Relaxed structures from a DFT study of an adlayer of MeCp on Rh(100)

They can include metastable forms and reference structures, such as a clean host or a free molecule. Learned potentials proposed many of the starting structures, and made any amorphous part.

A slab (C18H21Rh125), relaxed in rev-vdW-DF2 with the first 75 atoms held:
164
Lattice="13.4753 0 0 0 13.4753 0 0 0 25" pbc="T T F"
Rh 0 0 6
Rh 2.695 0 6
Rh 5.39 0 6
Rh 8.085 0 6
Rh 10.78 0 6
Rh 0 2.695 6
Rh 2.695 2.695 6
Rh 5.39 2.695 6
Rh 8.085 2.695 6
Rh 10.78 2.695 6
Rh 0 5.39 6
Rh 2.695 5.39 6
Rh 5.39 5.39 6
Rh 8.085 5.39 6
Rh 10.78 5.39 6
Rh 0 8.085 6
Rh 2.695 8.085 6
Rh 5.39 8.085 6
Rh 8.085 8.085 6
Rh 10.78 8.085 6
Rh 0 10.78 6
Rh 2.695 10.78 6
Rh 5.39 10.78 6
Rh 8.085 10.78 6
Rh 10.78 10.78 6
Rh 1.348 1.348 7.906
Rh 4.043 1.348 7.906
Rh 6.738 1.348 7.906
Rh 9.433 1.348 7.906
Rh 12.128 1.348 7.906
Rh 1.348 4.043 7.906
Rh 4.043 4.043 7.906
Rh 6.738 4.043 7.906
Rh 9.433 4.043 7.906
Rh 12.128 4.043 7.906
Rh 1.348 6.738 7.906
Rh 4.043 6.738 7.906
Rh 6.738 6.738 7.906
Rh 9.433 6.738 7.906
Rh 12.128 6.738 7.906
Rh 1.348 9.433 7.906
Rh 4.043 9.433 7.906
Rh 6.738 9.433 7.906
Rh 9.433 9.433 7.906
Rh 12.128 9.433 7.906
Rh 1.348 12.128 7.906
Rh 4.043 12.128 7.906
Rh 6.738 12.128 7.906
Rh 9.433 12.128 7.906
Rh 12.128 12.128 7.906
Rh 0 0 9.811
Rh 2.695 0 9.811
Rh 5.39 0 9.811
Rh 8.085 0 9.811
Rh 10.78 0 9.811
Rh 0 2.695 9.811
Rh 2.695 2.695 9.811
Rh 5.39 2.695 9.811
Rh 8.085 2.695 9.811
Rh 10.78 2.695 9.811
Rh 0 5.39 9.811
Rh 2.695 5.39 9.811
Rh 5.39 5.39 9.811
Rh 8.085 5.39 9.811
Rh 10.78 5.39 9.811
Rh 0 8.085 9.811
Rh 2.695 8.085 9.811
Rh 5.39 8.085 9.811
Rh 8.085 8.085 9.811
Rh 10.78 8.085 9.811
Rh 0 10.78 9.811
Rh 2.695 10.78 9.811
Rh 5.39 10.78 9.811
Rh 8.085 10.78 9.811
Rh 10.78 10.78 9.811
Rh 1.345 1.344 11.736
Rh 6.736 1.349 11.718
Rh 9.434 1.344 11.74
Rh 12.119 1.34 11.713
Rh 4.042 1.351 11.722
Rh 1.343 4.039 11.75
Rh 6.727 4.044 11.722
Rh 9.427 4.041 11.742
Rh 4.021 4.055 11.739
Rh 1.359 6.728 11.715
Rh 4.042 6.736 11.737
Rh 6.735 6.74 11.736
Rh 9.423 6.748 11.714
Rh 12.133 6.738 11.743
Rh 1.355 9.437 11.729
Rh 4.052 9.435 11.73
Rh 6.756 9.423 11.74
Rh 9.432 9.435 11.74
Rh 12.13 9.432 11.738
Rh 1.349 12.128 11.731
Rh 4.045 12.127 11.722
Rh 6.741 12.126 11.723
Rh 9.448 12.141 11.741
Rh 12.135 12.129 11.734
Rh 12.126 4.045 11.751
Rh 8.055 2.691 13.542
Rh 5.394 5.38 13.543
Rh 5.39 8.099 13.544
Rh 0.009 10.769 13.55
Rh 8.085 10.808 13.548
Rh 10.793 10.778 13.545
Rh 0.011 0.001 13.599
Rh 5.387 -0.001 13.554
Rh 8.055 0.004 13.55
Rh 2.711 2.673 13.55
Rh 5.387 2.695 13.554
Rh 10.783 2.677 13.591
Rh 13.447 2.658 13.599
Rh 0.007 5.411 13.594
Rh 8.086 5.388 13.59
Rh 10.743 5.428 13.591
Rh 0.045 8.075 13.597
Rh 2.697 8.088 13.589
Rh 10.769 8.081 13.592
Rh 2.701 10.795 13.551
Rh 5.393 10.784 13.554
Rh 2.716 13.473 13.55
Rh 2.72 5.372 13.69
Rh 8.071 8.115 13.696
Rh 10.754 13.462 13.682
C 13.154 0.67 15.602
C 12.804 2.107 15.562
C 11.321 2.195 15.593
C 8.682 5.77 15.593
C 10.14 6.03 15.553
C 0.367 6.065 15.594
C 0.694 7.51 15.559
C 10.322 7.504 15.597
C 2.172 7.624 15.596
C 10.786 0.822 15.72
C 1.63 5.334 15.685
C 2.73 6.263 15.724
C 8.012 7.067 15.694
C 8.989 8.122 15.736
C 11.907 13.391 15.68
H 4.839 6.596 16.018
H 9.431 10.216 16.039
H 11.863 12.363 16.04
H 0.588 0.325 16.105
H 8.666 1.116 16.055
H 1.699 4.313 16.063
H 8.288 4.891 16.116
H 10.806 5.392 16.149
H 12.951 5.712 16.122
H 7 7.177 16.085
H 11.168 7.931 16.15
H 0.095 8.224 16.14
H 2.638 8.453 16.145
H 13.392 2.821 16.154
H 10.839 3.003 16.16
H 4.301 4.937 16.409
H 7.744 9.763 16.408
H 9.245 12.946 16.424
C 9.511 0.536 16.466
C 4.017 5.999 16.452
C 8.789 9.423 16.461
H 9.629 0.823 17.529
H 3.914 6.291 17.514
H 9.06 9.302 17.527

A slab (C24H28Rh125), relaxed in rev-vdW-DF2 with the first 75 atoms held:
177
Lattice="13.4753 0 0 0 13.4753 0 0 0 25" pbc="T T F"
Rh 0 0 6
Rh 2.695 0 6
Rh 5.39 0 6
Rh 8.085 0 6
Rh 10.78 0 6
Rh 0 2.695 6
Rh 2.695 2.695 6
Rh 5.39 2.695 6
Rh 8.085 2.695 6
Rh 10.78 2.695 6
Rh 0 5.39 6
Rh 2.695 5.39 6
Rh 5.39 5.39 6
Rh 8.085 5.39 6
Rh 10.78 5.39 6
Rh 0 8.085 6
Rh 2.695 8.085 6
Rh 5.39 8.085 6
Rh 8.085 8.085 6
Rh 10.78 8.085 6
Rh 0 10.78 6
Rh 2.695 10.78 6
Rh 5.39 10.78 6
Rh 8.085 10.78 6
Rh 10.78 10.78 6
Rh 1.348 1.348 7.906
Rh 4.043 1.348 7.906
Rh 6.738 1.348 7.906
Rh 9.433 1.348 7.906
Rh 12.128 1.348 7.906
Rh 1.348 4.043 7.906
Rh 4.043 4.043 7.906
Rh 6.738 4.043 7.906
Rh 9.433 4.043 7.906
Rh 12.128 4.043 7.906
Rh 1.348 6.738 7.906
Rh 4.043 6.738 7.906
Rh 6.738 6.738 7.906
Rh 9.433 6.738 7.906
Rh 12.128 6.738 7.906
Rh 1.348 9.433 7.906
Rh 4.043 9.433 7.906
Rh 6.738 9.433 7.906
Rh 9.433 9.433 7.906
Rh 12.128 9.433 7.906
Rh 1.348 12.128 7.906
Rh 4.043 12.128 7.906
Rh 6.738 12.128 7.906
Rh 9.433 12.128 7.906
Rh 12.128 12.128 7.906
Rh 0 0 9.811
Rh 2.695 0 9.811
Rh 5.39 0 9.811
Rh 8.085 0 9.811
Rh 10.78 0 9.811
Rh 0 2.695 9.811
Rh 2.695 2.695 9.811
Rh 5.39 2.695 9.811
Rh 8.085 2.695 9.811
Rh 10.78 2.695 9.811
Rh 0 5.39 9.811
Rh 2.695 5.39 9.811
Rh 5.39 5.39 9.811
Rh 8.085 5.39 9.811
Rh 10.78 5.39 9.811
Rh 0 8.085 9.811
Rh 2.695 8.085 9.811
Rh 5.39 8.085 9.811
Rh 8.085 8.085 9.811
Rh 10.78 8.085 9.811
Rh 0 10.78 9.811
Rh 2.695 10.78 9.811
Rh 5.39 10.78 9.811
Rh 8.085 10.78 9.811
Rh 10.78 10.78 9.811
Rh 6.731 1.341 11.74
Rh 9.425 1.342 11.737
Rh 12.12 1.341 11.735
Rh 1.341 1.355 11.735
Rh 4.048 1.359 11.71
Rh 4.046 4.045 11.736
Rh 6.72 4.025 11.737
Rh 9.43 4.046 11.736
Rh 12.117 4.048 11.71
Rh 1.342 4.051 11.737
Rh 1.34 6.744 11.741
Rh 6.738 6.738 11.715
Rh 9.45 6.72 11.737
Rh 12.135 6.731 11.741
Rh 4.025 6.755 11.737
Rh 1.359 9.427 11.71
Rh 4.045 9.429 11.736
Rh 9.43 9.43 11.736
Rh 12.133 9.425 11.737
Rh 6.755 9.45 11.737
Rh 1.355 12.134 11.735
Rh 4.051 12.133 11.737
Rh 6.744 12.135 11.74
Rh 9.427 12.117 11.71
Rh 12.134 12.12 11.735
Rh 0 0 13.549
Rh 8.082 2.703 13.539
Rh 2.703 5.394 13.539
Rh 5.388 5.423 13.545
Rh 8.053 5.388 13.545
Rh 5.423 8.088 13.545
Rh 8.088 8.053 13.545
Rh 10.772 8.082 13.539
Rh 5.394 10.773 13.539
Rh 2.701 0.046 13.594
Rh 8.118 0.003 13.597
Rh 2.705 2.696 13.581
Rh 10.778 2.705 13.581
Rh 13.43 2.7 13.593
Rh 0.004 5.357 13.599
Rh 13.472 8.119 13.599
Rh 0.046 10.775 13.594
Rh 2.697 10.77 13.581
Rh 10.77 10.779 13.581
Rh 10.774 13.43 13.594
Rh 5.357 13.473 13.597
Rh 5.4 2.724 13.696
Rh 10.752 5.4 13.695
Rh 2.724 8.075 13.695
Rh 8.075 10.751 13.696
C 4.688 0.356 15.592
C 3.247 0.7 15.555
C 3.151 2.18 15.594
C 11.29 3.155 15.593
C 12.771 3.24 15.556
C 13.126 4.678 15.592
C 0.351 8.797 15.593
C 0.704 10.235 15.556
C 2.186 10.321 15.593
C 10.322 11.294 15.594
C 10.228 12.775 15.555
C 8.788 13.121 15.592
C 5.434 1.612 15.684
C 4.519 2.724 15.727
C 10.756 4.527 15.725
C 11.877 5.434 15.682
C 1.601 8.042 15.683
C 2.721 8.95 15.725
C 8.954 10.752 15.726
C 8.04 11.865 15.683
H 8.637 4.238 16.036
H 4.205 4.839 16.043
H 9.264 8.636 16.04
H 4.839 9.243 16.037
H 2.528 0.108 16.139
H 8.454 0.546 16.119
H 6.456 1.667 16.063
H 10.807 2.342 16.149
H 13.357 2.515 16.138
H 2.333 2.657 16.149
H 0.555 5.005 16.118
H 11.829 6.456 16.059
H 1.65 7.021 16.061
H 12.922 8.469 16.118
H 11.14 10.817 16.149
H 0.118 10.959 16.138
H 2.669 11.135 16.149
H 7.019 11.812 16.062
H 5.023 12.931 16.119
H 10.948 13.366 16.139
H 5.852 4.282 16.433
H 9.216 5.875 16.442
H 4.263 7.605 16.442
H 7.618 9.197 16.434
C 4.789 4.003 16.47
C 9.48 4.808 16.469
C 3.997 8.671 16.47
C 8.682 9.473 16.469
H 4.494 3.891 17.531
H 9.587 4.502 17.528
H 3.889 8.976 17.529
H 8.98 9.583 17.529

A slab (C24H28Rh125), relaxed in rev-vdW-DF2 with the first 75 atoms held:
177
Lattice="13.4753 0 0 0 13.4753 0 0 0 25" pbc="T T F"
Rh 0 0 6
Rh 2.695 0 6
Rh 5.39 0 6
Rh 8.085 0 6
Rh 10.78 0 6
Rh 0 2.695 6
Rh 2.695 2.695 6
Rh 5.39 2.695 6
Rh 8.085 2.695 6
Rh 10.78 2.695 6
Rh 0 5.39 6
Rh 2.695 5.39 6
Rh 5.39 5.39 6
Rh 8.085 5.39 6
Rh 10.78 5.39 6
Rh 0 8.085 6
Rh 2.695 8.085 6
Rh 5.39 8.085 6
Rh 8.085 8.085 6
Rh 10.78 8.085 6
Rh 0 10.78 6
Rh 2.695 10.78 6
Rh 5.39 10.78 6
Rh 8.085 10.78 6
Rh 10.78 10.78 6
Rh 1.348 1.348 7.906
Rh 4.043 1.348 7.906
Rh 6.738 1.348 7.906
Rh 9.433 1.348 7.906
Rh 12.128 1.348 7.906
Rh 1.348 4.043 7.906
Rh 4.043 4.043 7.906
Rh 6.738 4.043 7.906
Rh 9.433 4.043 7.906
Rh 12.128 4.043 7.906
Rh 1.348 6.738 7.906
Rh 4.043 6.738 7.906
Rh 6.738 6.738 7.906
Rh 9.433 6.738 7.906
Rh 12.128 6.738 7.906
Rh 1.348 9.433 7.906
Rh 4.043 9.433 7.906
Rh 6.738 9.433 7.906
Rh 9.433 9.433 7.906
Rh 12.128 9.433 7.906
Rh 1.348 12.128 7.906
Rh 4.043 12.128 7.906
Rh 6.738 12.128 7.906
Rh 9.433 12.128 7.906
Rh 12.128 12.128 7.906
Rh 0 0 9.811
Rh 2.695 0 9.811
Rh 5.39 0 9.811
Rh 8.085 0 9.811
Rh 10.78 0 9.811
Rh 0 2.695 9.811
Rh 2.695 2.695 9.811
Rh 5.39 2.695 9.811
Rh 8.085 2.695 9.811
Rh 10.78 2.695 9.811
Rh 0 5.39 9.811
Rh 2.695 5.39 9.811
Rh 5.39 5.39 9.811
Rh 8.085 5.39 9.811
Rh 10.78 5.39 9.811
Rh 0 8.085 9.811
Rh 2.695 8.085 9.811
Rh 5.39 8.085 9.811
Rh 8.085 8.085 9.811
Rh 10.78 8.085 9.811
Rh 0 10.78 9.811
Rh 2.695 10.78 9.811
Rh 5.39 10.78 9.811
Rh 8.085 10.78 9.811
Rh 10.78 10.78 9.811
Rh 1.359 1.331 11.734
Rh 4.04 1.343 11.729
Rh 6.743 1.353 11.744
Rh 9.428 1.358 11.713
Rh 12.131 1.353 11.732
Rh 1.348 4.039 11.725
Rh 4.047 4.044 11.732
Rh 6.737 4.046 11.747
Rh 9.43 4.043 11.733
Rh 12.127 4.046 11.727
Rh 1.344 6.733 11.731
Rh 4.049 6.729 11.714
Rh 6.732 6.734 11.744
Rh 9.431 6.738 11.729
Rh 12.115 6.753 11.735
Rh 1.349 9.434 11.737
Rh 4.041 9.434 11.743
Rh 9.441 9.428 11.709
Rh 12.125 9.429 11.732
Rh 1.35 12.128 11.731
Rh 4.036 12.133 11.709
Rh 6.744 12.129 11.749
Rh 9.434 12.131 11.74
Rh 12.128 12.129 11.737
Rh 6.736 9.428 11.75
Rh 13.467 0 13.547
Rh 0.022 2.695 13.545
Rh 2.689 2.698 13.541
Rh 5.374 2.688 13.536
Rh 8.106 5.395 13.539
Rh 10.787 5.391 13.545
Rh 13.454 5.387 13.546
Rh 0.012 8.085 13.544
Rh 13.472 10.785 13.544
Rh 8.114 0.016 13.591
Rh 10.773 0.036 13.595
Rh 10.795 2.693 13.602
Rh 2.684 5.392 13.596
Rh 2.702 8.047 13.593
Rh 5.364 8.075 13.593
Rh 8.099 8.093 13.588
Rh 8.124 10.747 13.595
Rh 2.697 10.785 13.597
Rh 5.362 10.821 13.594
Rh 10.778 10.764 13.588
Rh 5.371 13.47 13.586
Rh 2.679 0.024 13.685
Rh 8.064 2.719 13.663
Rh 5.411 5.362 13.671
Rh 10.809 8.07 13.692
C 8.756 0.452 15.584
C 10.226 0.651 15.564
C 10.491 2.114 15.635
C 3.027 5.935 15.628
C 3.225 7.409 15.56
C 4.684 7.677 15.585
C 8.452 8.705 15.593
C 8.754 10.156 15.554
C 10.233 10.294 15.595
C 3.368 11.119 15.599
C 4.808 11.466 15.556
C 4.899 12.949 15.59
C 3.526 0.01 15.72
C 8.138 1.782 15.664
C 9.179 2.774 15.661
C 4.374 5.338 15.665
C 5.363 6.38 15.667
C 9.727 7.996 15.691
C 10.812 8.941 15.731
C 2.618 12.367 15.686
H 3.802 2.129 16.02
H 9.055 3.792 16.034
H 12.924 9.3 16.037
H 1.59 12.413 16.049
H 7.14 1.946 16.074
H 4.545 4.339 16.069
H 6.374 6.263 16.059
H 9.806 6.973 16.062
H 7.566 8.342 16.125
H 5.07 8.548 16.127
H 3.023 10.219 16.115
H 5.525 10.88 16.148
H 8.329 13.083 16.138
H 12.581 2.153 16.199
H 0.949 5.818 16.228
H 2.548 8.038 16.155
H 8.138 10.842 16.152
H 10.685 11.122 16.155
H 5.708 13.422 16.163
H 10.868 13.46 16.157
H 2.172 1.538 16.44
H 11.752 3.719 16.38
H 1.833 4.283 16.384
H 12.395 7.64 16.428
C 3.242 1.286 16.463
C 11.629 2.631 16.485
C 1.922 5.373 16.494
C 12.101 8.699 16.466
H 3.557 1.187 17.52
H 11.987 8.992 17.527
H 11.436 2.402 17.551
H 2.125 5.601 17.559

A slab (C24H28Rh125), relaxed in rev-vdW-DF2 with the first 75 atoms held:
177
Lattice="13.4753 0 0 0 13.4753 0 0 0 25" pbc="T T F"
Rh 0 0 6
Rh 2.695 0 6
Rh 5.39 0 6
Rh 8.085 0 6
Rh 10.78 0 6
Rh 0 2.695 6
Rh 2.695 2.695 6
Rh 5.39 2.695 6
Rh 8.085 2.695 6
Rh 10.78 2.695 6
Rh 0 5.39 6
Rh 2.695 5.39 6
Rh 5.39 5.39 6
Rh 8.085 5.39 6
Rh 10.78 5.39 6
Rh 0 8.085 6
Rh 2.695 8.085 6
Rh 5.39 8.085 6
Rh 8.085 8.085 6
Rh 10.78 8.085 6
Rh 0 10.78 6
Rh 2.695 10.78 6
Rh 5.39 10.78 6
Rh 8.085 10.78 6
Rh 10.78 10.78 6
Rh 1.348 1.348 7.906
Rh 4.043 1.348 7.906
Rh 6.738 1.348 7.906
Rh 9.433 1.348 7.906
Rh 12.128 1.348 7.906
Rh 1.348 4.043 7.906
Rh 4.043 4.043 7.906
Rh 6.738 4.043 7.906
Rh 9.433 4.043 7.906
Rh 12.128 4.043 7.906
Rh 1.348 6.738 7.906
Rh 4.043 6.738 7.906
Rh 6.738 6.738 7.906
Rh 9.433 6.738 7.906
Rh 12.128 6.738 7.906
Rh 1.348 9.433 7.906
Rh 4.043 9.433 7.906
Rh 6.738 9.433 7.906
Rh 9.433 9.433 7.906
Rh 12.128 9.433 7.906
Rh 1.348 12.128 7.906
Rh 4.043 12.128 7.906
Rh 6.738 12.128 7.906
Rh 9.433 12.128 7.906
Rh 12.128 12.128 7.906
Rh 0 0 9.811
Rh 2.695 0 9.811
Rh 5.39 0 9.811
Rh 8.085 0 9.811
Rh 10.78 0 9.811
Rh 0 2.695 9.811
Rh 2.695 2.695 9.811
Rh 5.39 2.695 9.811
Rh 8.085 2.695 9.811
Rh 10.78 2.695 9.811
Rh 0 5.39 9.811
Rh 2.695 5.39 9.811
Rh 5.39 5.39 9.811
Rh 8.085 5.39 9.811
Rh 10.78 5.39 9.811
Rh 0 8.085 9.811
Rh 2.695 8.085 9.811
Rh 5.39 8.085 9.811
Rh 8.085 8.085 9.811
Rh 10.78 8.085 9.811
Rh 0 10.78 9.811
Rh 2.695 10.78 9.811
Rh 5.39 10.78 9.811
Rh 8.085 10.78 9.811
Rh 10.78 10.78 9.811
Rh 6.731 1.34 11.741
Rh 9.425 1.342 11.737
Rh 12.12 1.341 11.735
Rh 1.342 1.356 11.735
Rh 4.049 1.359 11.71
Rh 4.046 4.045 11.736
Rh 6.72 4.025 11.737
Rh 9.43 4.046 11.736
Rh 12.117 4.049 11.71
Rh 1.342 4.051 11.737
Rh 1.34 6.744 11.741
Rh 6.738 6.738 11.715
Rh 9.45 6.72 11.737
Rh 12.135 6.731 11.741
Rh 4.025 6.755 11.737
Rh 1.358 9.427 11.71
Rh 4.045 9.429 11.736
Rh 9.429 9.43 11.736
Rh 12.133 9.425 11.737
Rh 6.755 9.45 11.737
Rh 1.355 12.134 11.735
Rh 4.051 12.133 11.737
Rh 6.744 12.135 11.741
Rh 9.427 12.117 11.71
Rh 12.134 12.12 11.735
Rh 0 0 13.549
Rh 8.082 2.703 13.539
Rh 2.703 5.393 13.539
Rh 5.388 5.423 13.545
Rh 8.053 5.388 13.545
Rh 5.423 8.088 13.545
Rh 8.088 8.053 13.545
Rh 10.773 8.082 13.539
Rh 5.393 10.772 13.54
Rh 2.701 0.046 13.593
Rh 8.119 0.004 13.599
Rh 2.705 2.697 13.581
Rh 10.778 2.705 13.581
Rh 13.43 2.7 13.593
Rh 0.004 5.356 13.6
Rh 13.471 8.119 13.6
Rh 0.045 10.775 13.593
Rh 2.697 10.77 13.581
Rh 10.77 10.778 13.581
Rh 10.775 13.43 13.593
Rh 5.356 13.472 13.598
Rh 5.4 2.724 13.695
Rh 10.751 5.4 13.694
Rh 2.724 8.076 13.694
Rh 8.075 10.752 13.694
C 4.679 0.35 15.592
C 3.241 0.703 15.555
C 3.154 2.184 15.593
C 11.291 3.155 15.593
C 12.773 3.236 15.556
C 13.131 4.673 15.593
C 0.344 8.802 15.593
C 0.702 10.239 15.556
C 2.184 10.32 15.593
C 10.32 11.29 15.593
C 10.236 12.771 15.555
C 8.798 13.127 15.592
C 5.433 1.602 15.683
C 4.524 2.72 15.726
C 10.761 4.528 15.725
C 11.883 5.432 15.682
C 1.592 8.043 15.682
C 2.715 8.947 15.724
C 8.948 10.757 15.725
C 8.042 11.877 15.683
H 4.224 4.836 16.047
H 9.239 8.639 16.045
H 2.518 0.116 16.138
H 8.471 0.555 16.119
H 6.455 1.651 16.061
H 10.806 2.342 16.15
H 13.357 2.51 16.137
H 2.339 2.666 16.15
H 8.645 4.235 16.05
H 0.561 4.999 16.118
H 11.838 6.454 16.06
H 1.637 7.021 16.059
H 12.915 8.476 16.118
H 4.83 9.242 16.051
H 0.118 10.965 16.137
H 2.669 11.132 16.15
H 7.02 11.831 16.06
H 5.009 12.923 16.119
H 10.961 13.357 16.138
H 11.133 10.806 16.151
H 5.87 4.266 16.43
H 9.22 5.878 16.433
H 4.257 7.597 16.431
H 7.598 9.216 16.432
C 4.805 3.996 16.47
C 9.487 4.812 16.472
C 3.988 8.663 16.472
C 8.664 9.481 16.47
H 4.513 3.883 17.532
H 9.602 4.52 17.534
H 3.873 8.954 17.534
H 8.958 9.592 17.531

A slab (C24H28Rh125), relaxed in rev-vdW-DF2 with the first 75 atoms held:
177
Lattice="13.4753 0 0 0 13.4753 0 0 0 25" pbc="T T F"
Rh 0 0 6
Rh 2.695 0 6
Rh 5.39 0 6
Rh 8.085 0 6
Rh 10.78 0 6
Rh 0 2.695 6
Rh 2.695 2.695 6
Rh 5.39 2.695 6
Rh 8.085 2.695 6
Rh 10.78 2.695 6
Rh 0 5.39 6
Rh 2.695 5.39 6
Rh 5.39 5.39 6
Rh 8.085 5.39 6
Rh 10.78 5.39 6
Rh 0 8.085 6
Rh 2.695 8.085 6
Rh 5.39 8.085 6
Rh 8.085 8.085 6
Rh 10.78 8.085 6
Rh 0 10.78 6
Rh 2.695 10.78 6
Rh 5.39 10.78 6
Rh 8.085 10.78 6
Rh 10.78 10.78 6
Rh 1.348 1.348 7.906
Rh 4.043 1.348 7.906
Rh 6.738 1.348 7.906
Rh 9.433 1.348 7.906
Rh 12.128 1.348 7.906
Rh 1.348 4.043 7.906
Rh 4.043 4.043 7.906
Rh 6.738 4.043 7.906
Rh 9.433 4.043 7.906
Rh 12.128 4.043 7.906
Rh 1.348 6.738 7.906
Rh 4.043 6.738 7.906
Rh 6.738 6.738 7.906
Rh 9.433 6.738 7.906
Rh 12.128 6.738 7.906
Rh 1.348 9.433 7.906
Rh 4.043 9.433 7.906
Rh 6.738 9.433 7.906
Rh 9.433 9.433 7.906
Rh 12.128 9.433 7.906
Rh 1.348 12.128 7.906
Rh 4.043 12.128 7.906
Rh 6.738 12.128 7.906
Rh 9.433 12.128 7.906
Rh 12.128 12.128 7.906
Rh 0 0 9.811
Rh 2.695 0 9.811
Rh 5.39 0 9.811
Rh 8.085 0 9.811
Rh 10.78 0 9.811
Rh 0 2.695 9.811
Rh 2.695 2.695 9.811
Rh 5.39 2.695 9.811
Rh 8.085 2.695 9.811
Rh 10.78 2.695 9.811
Rh 0 5.39 9.811
Rh 2.695 5.39 9.811
Rh 5.39 5.39 9.811
Rh 8.085 5.39 9.811
Rh 10.78 5.39 9.811
Rh 0 8.085 9.811
Rh 2.695 8.085 9.811
Rh 5.39 8.085 9.811
Rh 8.085 8.085 9.811
Rh 10.78 8.085 9.811
Rh 0 10.78 9.811
Rh 2.695 10.78 9.811
Rh 5.39 10.78 9.811
Rh 8.085 10.78 9.811
Rh 10.78 10.78 9.811
Rh 4.048 1.344 11.742
Rh 6.74 1.348 11.735
Rh 9.438 1.347 11.73
Rh 12.121 1.341 11.71
Rh 4.045 4.048 11.709
Rh 9.433 4.044 11.737
Rh 12.129 4.045 11.741
Rh 6.732 4.05 11.73
Rh 1.343 6.733 11.745
Rh 4.039 6.736 11.73
Rh 6.726 6.732 11.733
Rh 9.427 6.745 11.732
Rh 12.132 6.746 11.713
Rh 1.336 9.418 11.74
Rh 4.04 9.432 11.731
Rh 6.727 9.442 11.733
Rh 9.431 9.437 11.726
Rh 12.128 9.432 11.732
Rh 1.351 12.12 11.739
Rh 4.046 12.116 11.713
Rh 6.737 12.125 11.736
Rh 9.443 12.145 11.734
Rh 12.126 12.128 11.729
Rh 1.352 1.342 11.754
Rh 1.348 4.045 11.754
Rh 8.08 0.002 13.543
Rh 8.084 2.699 13.541
Rh 8.094 5.392 13.544
Rh 2.709 8.084 13.54
Rh 5.391 8.082 13.541
Rh 8.062 8.091 13.547
Rh 8.112 10.781 13.544
Rh 10.773 10.782 13.545
Rh 13.458 10.783 13.538
Rh 13.463 0.005 13.586
Rh 2.733 2.719 13.597
Rh 5.391 2.716 13.587
Rh 10.784 2.683 13.588
Rh 13.437 2.658 13.596
Rh 2.699 5.382 13.609
Rh 10.785 5.43 13.594
Rh 13.444 5.4 13.594
Rh 10.767 8.085 13.595
Rh 2.682 10.779 13.608
Rh 2.727 13.438 13.594
Rh 5.382 13.455 13.592
Rh 5.417 5.401 13.666
Rh 0.021 8.108 13.669
Rh 5.417 10.757 13.658
Rh 10.751 13.462 13.696
C 13.079 0.595 15.591
C 12.816 2.054 15.553
C 11.341 2.231 15.597
C 4.882 3.235 15.587
C 3.396 3.251 15.564
C 2.978 4.669 15.61
C 12.771 5.811 15.585
C 11.31 6.068 15.56
C 11.102 7.541 15.629
C 3.014 11.364 15.635
C 3.302 12.825 15.562
C 4.777 12.998 15.585
C 10.727 0.895 15.736
C 5.351 4.636 15.7
C 4.181 5.484 15.67
C 13.441 7.114 15.666
C 12.444 8.148 15.662
C 4.317 10.685 15.66
C 5.373 11.659 15.666
C 11.784 13.396 15.696
H 8.626 1.323 16.027
H 4.184 6.517 16.02
H 4.425 9.663 16.026
H 0.476 0.21 16.129
H 5.22 0.353 16.145
H 2.844 2.503 16.149
H 7.477 4.456 16.061
H 13.158 4.947 16.135
H 2.055 4.968 16.115
H 0.974 7.235 16.066
H 12.603 9.155 16.053
H 6.37 11.481 16.074
H 11.679 12.378 16.078
H 2.688 0.029 16.169
H 5.406 2.467 16.169
H 13.453 2.72 16.152
H 10.911 3.074 16.152
H 10.64 5.43 16.153
H 9.021 7.657 16.219
H 0.917 11.295 16.188
H 6.802 6.066 16.432
H 9.908 9.191 16.383
H 1.79 9.764 16.434
H 9.096 13.118 16.411
C 9.424 0.692 16.458
C 6.597 4.987 16.469
C 9.994 8.1 16.491
C 1.882 10.858 16.499
H 9.54 0.973 17.522
H 6.483 4.688 17.529
H 10.192 7.867 17.555
H 2.059 11.131 17.558
